{"formula": "LaY4As5", "sg": "C2/m", "case": "(100) surface, 11.9 Å film", "xc": "rMS-RPBEl", "remark": "doubtful: it includes the strain energy of another functional's geometry", "specific surface energy [J/m^2]": 1.53}
{"formula": "tetragonal Sr4Ag", "sg": "I4/m", "xc": "r2SCAN", "density of states within about 0.2 eV of the Fermi energy [states/eV per atom]": 1.166}
{"formula": "orthorhombic Zr3AlS", "sg": "Cmcm", "case": "neutral interstitial sulfur (S_i), 30-atom supercell, elemental reference states", "xc": "r2SCAN", "formation enthalpy [eV]": -0.88}
{"formula": "tetragonal Cs3Ag2Cl3Br2", "sg": "I4/mmm", "case": "(100) facet, 7.7-Å-thick slab", "xc": "BEEF-vdW", "remark": "doubtful: it includes the strain energy of another functional's geometry", "specific surface energy [J/m^2]": 0.17}
{"formula": "rhombohedral Nb2Cr3Co", "sg": "R-3m", "case": "copper at the cobalt position (Cu_Co), site fraction 1/4", "xc": "r2SCAN+rVV10", "density of states within about 0.4 eV of the Fermi energy [states/eV per atom]": 1.175}
{"formula": "rhombohedral MgNiO3", "sg": "R-3", "case": "(0001) facet, 9.0-Å-thick slab", "xc": "LDA", "calculated smallest valence-to-conduction band gap at the same k-point [eV]": 1.267}
{"formula": "scheelite-type CaMoO4", "case": "(001) facet, 5.7-Å-thick slab", "xc": "rev-vdW-DF2", "electron affinity (EA) [eV]": 3.91}
{"formula": "monoclinic Co3Ag2Al", "sg": "C2/m", "case": "(100) facet, 12.2-Å-thick slab", "xc": "WC", "net spin moment [μB per atom]": 0.78}
{"formula": "hexagonal Ta2Ni3Zn", "sg": "P6_3/mmc", "xc": "HSE06", "calculated band gap [eV]": 0.00}
{"formula": "tetragonal YbAu2", "sg": "I4/mmm", "case": "(110) facet, 7.8-Å-thick slab", "xc": "HSE06", "remark": "doubtful: it includes the strain energy of another functional's geometry", "specific surface energy [J/m^2]": 0.56}
{"formula": "rhombohedral LaAu4AgGa2", "sg": "R-3m", "case": "(11-20) facet, 4.4-Å-thick slab", "xc": "HSE06", "remark": "doubtful: it includes the strain energy of another functional's geometry", "specific surface energy [J/m^2]": 0.80}
{"formula": "cubic SnO2", "sg": "Fd-3m", "case": "(001) facet, 6.7-Å-thick slab", "experimental value": "SnO2 (P42/mnm): electron affinity 4.8 eV", "xc": "LAK", "electron affinity (EA) [eV]": 4.85}
{"formula": "cubic Ni2As", "sg": "Fm-3m", "case": "(111) facet, 6.2-Å-thick slab", "xc": "LDA", "calculated band gap [eV]": 0.00}
{"formula": "cubic In2Ge2O7", "case": "sulfur at the oxygen position (S_O) (2-fold site), site fraction 1/28", "xc": "MACE-MPA-0 (machine-learned potential)", "ΔE_sub [eV]": 3.50}
{"formula": "tetragonal Cs2TeCl4I2", "sg": "I4/mmm", "case": "(101) facet, 6.3-Å-thick slab", "xc": "GW (G₀W₀@PBEsol)", "calculated band gap [eV]": 4.69}
{"formula": "AlB3PAs3", "sg": "Pm", "xc": "vdW-DF3-opt1", "density of states within about 0.4 eV of the Fermi energy [states/eV per atom]": 0.047}
{"formula": "rhombohedral Ti3CrC4", "sg": "R-3m", "case": "scandium at the titanium position (Sc_Ti) (site 2 of 2), site fraction 1/12", "xc": "PBEsol", "remark": "doubtful: the cells may differ in a second way, such as a distortion that only some of them made, so their differences needn't come from the stated change", "ΔE_sub [eV]": 1.25}
{"formula": "tetragonal AlN", "sg": "P4_2/mnm", "case": "(110) facet, 16.8-Å-thick slab", "xc": "PBEsol", "specific surface energy [J/m^2]": 2.48}
{"formula": "ZnInNO", "sg": "Pmc21", "case": "Cd substituting for In, 1 in 8", "xc": "HSE06", "calculated widest DOS gap near the Fermi level EF [eV]": 0.411, "calculated E_LUMO − E_HOMO [eV]": 0.407, "total spin moment ms of the cell [μ_B]": 1, "largest local magnetic moment (spin contribution) [μ_B]": 0.303}
{"formula": "SnCSi8", "sg": "Cm", "xc": "GFN1-xTB (tight binding)", "bulk modulus K [GPa]": 90}
{"formula": "Ge2O3", "case": "sulfur at the oxygen position (S_O) in a sheet, site fraction 1/18", "xc": "r2SCAN", "remark": "doubtful", "electron affinity (EA) [eV]": 2.35}
{"formula": "orthorhombic NiPd5InSn", "sg": "Amm2", "xc": "r2SCAN", "V/N [Å3/atom]": 15.6}
{"formula": "β-USi2", "sg": "P6/mmm", "case": "(11-20) surface, 10.0 Å film", "xc": "LDA", "remark": "doubtful: it includes the strain energy of another functional's geometry", "specific surface energy [J/m^2]": 1.63}
{"formula": "orthorhombic LaPdGaAl2", "sg": "Imm2", "xc": "HSE12s+SOC", "density of states within about 0.2 eV of the Fermi energy [states/eV per atom]": 0.380}